Calculated properties

r²SCAN+rVV10 with HSE06 band edges gives 1L-α-In$_2$Se$_3$ (tetrahedral In down) on a NbSe$_2$ electrode (remark: this method failed a lab check: a barrier's change between two contacts, against spectra) an electron barrier of 1.31 eV and a hole barrier of 0.226 eV.
r²SCAN+rVV10 with HSE06 band edges gives KF(100) [Fm$\bar{3}$m] on top of SnS$_2$(0001) [P$\bar{3}$m1] a valence offset (film less substrate) of -0.548 eV and a conduction offset (film less substrate) of 5.57 eV.
r²SCAN gives TaOs$_4$Al$_3$ (Pmma, No. 51) an energy of formation of -0.40 eV per atom.
Experimentally, Ni on Al2O3 (amorphous) has a Schottky barrier for electrons of 3.5 eV (ALD film on (100) Si, not crystallized, internal photoemission). r²SCAN+rVV10 with HSE06 band edges gives Al$_2$O$_3$(11$\bar{2}$0) (corundum structure) with a Ni(001) overlayer an electron barrier of 3.43 eV.
r²SCAN+rVV10 predicts that MgO(110) (rock salt structure) with a Be(0001) overlayer has a spacing of 2.17 Å.
GGA-PBEsol predicts that the (001) surface plane of Ti$_3$P (Cmcm, No. 63) has a surface energy of 2.35 J/m².
r²SCAN+rVV10 predicts that Fm-3m ScB12(100) on P63mc AlN(11-20) has a shortest distance across of 1.50 Å and an interface dipole of 1.07 eV.
r²SCAN+rVV10 gives Fm-3m NaF(100) on F-43m BeSe(100) a work of separation of 0.782 J/m², a shortest distance across of 1.56 Å and an interface dipole of -3.64 eV.